First-principles data

Task: estimate the DFT (r2SCAN) result for InLuPt in Pnma.
Answer: net magnetization 0.00 Bohr magnetons per atom